| Formula | Space group | Case | Functional | Remark | Result |
|---|---|---|---|---|---|
| Cd2Mg6S5Te3 | P3m1, No. 156 | +1% biaxial strain in the (0001) plane | HSE06 hybrid DFT | - | calculated smallest valence-to-conduction band gap at the same k-point 1.445 eV; orientationally averaged effective hole mass (harmonic average) 0.385 m₀; elastic strain energy 1.327 meV atom⁻¹; avg. in-plane stress (+ = tension) 0.835 GPa |
| Pt5S | C2/m, No. 12 | - | HSE06 hybrid DFT | without LO-TO splitting | highest-frequency Γ mode without LO–TO splitting 430 cm⁻¹ |
| C10H8Cl2F2N2Pt | P-1, No. 2 | at 1.5 GPa | r²SCAN+D3(BJ) | - | maximum distance from Pt to its first-shell neighbors 2.003 Å; ΔV/V -8.587 % |
| NaLiZnO2 | P3m1, No. 156 | -3.6% uniaxial strain along [0001], other dimensions held | DFT-LDA | - | electron effective mass 0.29 m₀ |
| U2NiAgSn2 | P-6m2 | - | SOGGA11 | - | electronic density of states near the Fermi level (within about 0.2 eV) 1.627 states/eV per atom; maximum site-projected spin moment 0.000 μ_B |
| HfZrTa4Mo2C6 | Pm, No. 6 | +1.5% biaxial strain in the (010) plane | r2SCAN meta-GGA | - | cell volume per atom 13 Å³/atom |
| Sr3Cu2Zn2As4 | P-3m1, No. 164 | - | DFT (PBEsol) | - | cell volume per atom 22 Å³/atom |
| YSc2In2N5 | C2/m, No. 12 | - | DFT (PBEsol) | - | electron effective mass 0.72 m₀ |
| LaYO3 | R-3, No. 148 | -0.75% biaxial strain in the (11-20) plane | DFT (PBEsol) | - | electron effective mass 0.58 m₀ |
| MgCu2ZnO4 | Pmm2, No. 25 | on the lattice of MgSn2ZnO4 | HSE06 hybrid DFT | - | maximum site-projected spin moment 0.714 μ_B |
| Ge2RhSe2Te2 | C2/m, No. 12 | - | r²SCAN+rVV10 | doubtful: it includes the strain energy of another functional's geometry | enthalpy of formation -0.3 eV atom⁻¹ |
| GdCdAsO | P4/nmm, No. 129 | on the lattice of GdZnAsO | LC-ωPBE | - | total magnetic moment per atom 1.8 μB/atom |